Simulation summary

Crystal, Symmetry, Case, Functional, Result
Pd3Au5, "Cmmm, orthorhombic", -, PET-OMAD-S (machine-learned potential), bulk modulus B_0 175 GPa
(010)-oriented K2PdS2 surface, "Cmc21, orthorhombic", 17.2 Å thick film, r²SCAN+SOC, IP 3.2 eV